When Cu2O, doped with 10^16 cm⁻³ Na, grown at 600 °C with anion share 0.2 is calculated with our DFT code (r2SCAN), the acceptor energy level is 0.145 eV and the log10 of the compensating charge concentration in cm⁻³ is 13.69. When GeO2:Al ([Al] = 10^17 cm⁻³, growth temperature 900 °C, anion share 1) is calculated with VASP (PBEsol with hybrid band edges), the acceptor energy level is 0.313 eV. We ran VASP (PBEsol) on magnesium-doped AlN with a dopant concentration of 10^16.5 cm⁻³, annealed at 800 °C after growth at 1150 °C, an anion share of 0.8 and a hydrogen partial pressure of 10^−1 bar (remark: hydrogen from H2 or its compound with the anion, whichever gives it the lower chemical potential) and found that its acceptor energy level is 0.253 eV. We ran our DFT code (r2SCAN) on Ga2O3 grown in a hydrogen ambient (10^0 bar, 1300 °C, anion share 1) with Mg at a doping level of 10^19.3 cm⁻³ (remark: hydrogen from H2 or its compound with the anion, whichever gives it the lower chemical potential) and found that its acceptor energy level is 0.385 eV. When magnesium-doped c-GaN with a doping level of 10^16.5 cm⁻³, grown in 10^−1 bar of hydrogen at 1370 °C (anion share 1) and post-annealed at 900 °C is calculated with VASP (PBEsol with hybrid band edges) (remark: hydrogen from H2 or its compound with the anion, whichever gives it the lower chemical potential), the acceptor energy level is 0.127 eV. We ran HSE (33% exact exchange) with charged-cell correction on ZnO, doped with 10^18 cm⁻³ Li, grown at 1300 °C with anion share 1 and found that its acceptor energy level is 0.499 eV. We ran our DFT code (r2SCAN) on CuGaSe2 grown in a hydrogen ambient (10^0 bar, 950 °C, anion share 1, Cu share 1) with Be at a doping level of 10^20.2 cm⁻³ and given a post-growth anneal at 600 °C and found that its acceptor energy level is 0.0408 eV. When BAs:Be ([Be] = 10^19.55 cm⁻³, growth temperature 880 °C, anion share 0.2) is calculated with HSE (25% exact exchange, 33% in cubic BN), the acceptor energy level is 0.0488 eV.